Computed values

Within GGA-PBEsol, TaW₂MoSi₈ in No. 65 is found to have a DOS within ~0.4 eV of EF of 0.208 states/eV per atom, a G_Hill of 178.0 GPa, a Hill-averaged Young's modulus of 419.8 GPa, a Poisson's ratio from the Hill-averaged bulk and shear moduli of 0.180, a longitudinal acoustic velocity (polycrystalline average) of 7.172 km/s and a transverse elastic wave velocity in the polycrystal of 4.482 km/s.